DFT results

[MACE-MPA-0 (machine-learned potential)] orthorhombic Mn3NP (Cmcm, No. 63): average volume per atom = 10.3 A^3/atom